Simulation summary

* amorphous SiO<sub>2</sub> with 4.1 OH per 100 Å² of surface, Mo(CO)6 adsorbed on a full inhibitor layer of HCOOH (bound by HCOOH + OH* → CHO2* + H2O; 4.1 per nm²), less one molecule per cell,, 1.45 nm² cell, gas at 10 Pa: transition-state theory on r2SCAN+rVV10 (remark: not checked against measurements; one patch of a glass that a learned potential made; the slab has a lower form; with estimated vibrations) log10 of the equilibrium fractional coverage by the intact molecule, ignoring reactions (250 °C) -4.8
* amorphous Si3N4 with 4.3 NH2 and 4.3 NH per nm², Mo(CO)6 adsorbed on a full inhibitor layer of CF3COOH (bound by CF3COOH + NH2* → C2O2F3* + NH3; 3.4 per nm²), 1.16 nm² cell, gas at 10 Pa: transition-state theory on r2SCAN+rVV10 (remark: not checked against measurements; one patch of a glass that a learned potential made; the slab has a lower form; with estimated vibrations) log10 of the equilibrium fractional coverage by the intact molecule, ignoring reactions (250 °C) -6.7
* clean (110) surface of tungsten, (diisopropylamino)silane adsorbed on a full inhibitor layer of butanethiol (bound by BuSH → C4H9* + S* + ½ H2; 2.7 per nm²), less one molecule per cell,, 1.48 nm² cell, gas at 10 Pa: transition-state theory on r2SCAN+rVV10 (remark: not checked against measurements; with estimated vibrations) log10 of the equilibrium fractional coverage by the intact molecule, ignoring reactions (250 °C) 0.0